{"formula": "InGaAl₂O₆", "sg": "R3", "case": "+0.75% biaxial strain in the (0001) plane", "xc": "DFT (PBEsol)", "volume [A^3/atom]": 9.9}
{"formula": "AuSn₂In₂", "sg": "C222", "xc": "r2SCAN meta-GGA", "computed bandgap energy [eV]": 0.00}
{"formula": "MgZnPI", "sg": "P3m1", "xc": "PBE+D3", "directional harmonic mean hole mass ⟨1/m_h*⟩⁻¹ [mₑ]": 0.523}
{"formula": "TiNbCu₂", "sg": "Pmm2", "case": "at 8 GPa", "xc": "DFT (PBE)", "lattice parameter a [Å]": 2.688, "lattice constant b [Å]": 4.579, "cell parameter along the c axis [Å]": 4.594, "density [g/cm³]": 7.867, "mean nearest-neighbour distance [Å]": 2.647, "smallest first-neighbour distance of niobium [Å]": 2.652}
{"formula": "MnHgS₂", "sg": "P3m1", "xc": "DFT (PBE)", "remark": "not the ground state; doubtful: it includes the strain energy of another functional's geometry", "enthalpy of formation [eV atom⁻¹]": -0.32}
{"formula": "NbGe₂", "sg": "I4/mmm", "case": "started as MoSi2 type", "xc": "SCAN", "Fermi-level density of states [states/eV per atom]": 0.299, "mean Fermi velocity ⟨v_F⟩ [10⁵ m/s]": 7.464}
{"formula": "Ga₄B₃P₇", "sg": "Cm", "case": "+1.5% uniaxial strain along [001]", "xc": "HSE06@PBE", "computed bandgap energy [eV]": 1.38}
{"formula": "FeNiBi₂", "sg": "Cmmm", "case": "+1.2% uniaxial strain along [100]", "xc": "MACE-MPA-0 (machine-learned potential)", "volume [A^3/atom]": 20.5}